Calculated properties

HSE gives PbCu2SiS4 (P3221) a theoretical direct band gap of 2.50 eV.